Computed values

- TiTaCN (No. 160): GGA-PBEsol formation energy -1.24 eV atom⁻¹
- Al<sub>3</sub>N<sub>2</sub>As (No. 156): GGA-PBEsol formation energy -0.78 eV atom⁻¹
- Nb<sub>3</sub>TaO<sub>8</sub> (No. 65): GGA-PBEsol formation energy -2.66 eV atom⁻¹
- MgNi<sub>2</sub>Si (No. 194): SevenNet-l3i5 (machine-learned potential) formation energy -0.47 eV atom⁻¹
- FeMoPSb (No. 156): MACE-MPA-0 (machine-learned potential) formation energy -0.16 eV atom⁻¹
- RuCuNi (No. 107): DFT-LDA (remark: doubtful: it includes the strain energy of another functional's geometry) formation energy 0.19 eV atom⁻¹
- GaS (I4/mcm): PET-OMAD-S (machine-learned potential) formation energy -0.50 eV atom⁻¹; vs measured: GaS (P63/mmc): formation enthalpy -209.2 kJ/mol (298 K)
- Pb<sub>5</sub>S<sub>2</sub>Se<sub>2</sub>Te (No. 119): GGA-PBEsol (remark: doubtful: the cell's symmetry or starting geometry may have kept it from a lower structure) formation energy -0.24 eV atom⁻¹